Simulation summary

hybrid DFT (HSE06) predicts that Sr2PI (space group R-3m) has a theoretical direct band gap of 2.38 eV.

hybrid DFT (HSE06) gives vacancy-ordered double perovskite rubidium hafnium chloride (space group Fm-3m) a theoretical direct band gap of 5.41 eV.